Crystal	Symmetry	Functional	Theoretical VBM–CBM gap [eV]
Zn6Te5S	P31m	HSE06	2.0